Computed values

Within DFT (r2SCAN), Dy4MgRu [F-43m, no. 216] is found to have a plasma frequency anisotropy ω_p,mid/ω_p,max along the principal axes of 1, an α_sol (flat surface) of 40 %, a light transmittance τ_v of a layer of thickness 10 nm under daylight illumination of 20 %, a −ε_1/ε_2 at 633 nm of 0.00, a reflectance R at λ = 633 nm of 54 % and an absolute reflectance anisotropy between polarizations at 633 nm of 0 points.
RbCu2TaTe4 [Ama2] (temperature: 300, bands: hse06, carriers: electrons, doping: 19) was studied in r2SCAN's bands fitted to HSE06's (with spin-orbit coupling), where its E_CBM − E_VBM of the bands used (HSE06+SOC) equals 1.70 eV.
NaBi3 [Cmmm] was studied in r2SCAN, for the best-conducting or the mean polarisation (remark: above a zero of ε1 at 0.42 eV that is too damped to count), where its energy ħω_pl of the lowest plasma resonance (highest-conductivity or mean polarisation) equals 12.30 eV.
Within r2SCAN+U, Ba3NiO4 [Pmmm, no. 47] is found to have a computed band gap of 1.1 eV.
Within r2SCAN+rVV10, Ba5Bi3 [P63/mcm, no. 193] is found to have a mass per unit volume of 6.18 g cm⁻³, an energy relative to the most stable decomposition products of -42 meV per atom and an energy of cohesion of 3.50 eV atom⁻¹. Experimentally, Ba5Bi3 (P63/mcm) has a density of 6.31 g/cm³ (Mn5Si3 type, X-ray diffraction).
Within DFT (r2SCAN), V4MoC4 [I4/m, no. 87] is found to have a bulk modulus B of 257 GPa.
Within strained cells' stresses (r2SCAN), antiperovskite Na3HTe (temperature: 900, bands: hse06, carriers: holes, doping: 19) is found to have a longitudinal elastic constant supplied to AMSET of 53 GPa.
Within r2SCAN+U, Cs4PbFeO6 [Amm2, no. 38] is found to have a maximum local magnetic moment of 3.19 μ_B, a net magnetization of 0.00 T and an energy change from FM to the most stable non-FM ordering of -6 meV per magnetic atom.
Be7SnTe8 [P3m1] was studied in r2SCAN+rVV10, where its formation enthalpy equals -0.4 eV atom⁻¹.
RhIrS3 [R-3, no. 148] (temperature: 600, bands: hse06, carriers: holes, doping: 19) was studied in phonons at Γ and the response to a field (r2SCAN+rVV10), where its relative permittivity ε_r (static, AMSET input) equals 19.4 and its effective polar phonon frequency in energy units equals 38 meV.
Within r2SCAN+U, copper titanate (CuTiO3) [P-1, no. 2] is found to have a bulk modulus B of 143 GPa.
Within r2SCAN+rVV10, Rb2AgI [P4/mmm, no. 123] is found to have a volume of 47 Å³/atom.